{"formula": "tetragonal NiPd2MoGe2", "sg": "P-4m2", "case": "-2.4% isotropic strain within the (100) plane", "xc": "DFT-LDA", "remark": "doubtful: the cells may differ in a second way, such as a distortion that only some of them made, so their differences needn't come from the stated change", "density of states within about 0.2 eV of the Fermi level [states/eV per atom]": 1.031}
{"formula": "AsNbO4", "sg": "Pna21", "case": "+1.6% uniaxial strain along [001]", "xc": "GLLB-SC", "calculated smallest direct gap [eV]": 4.837}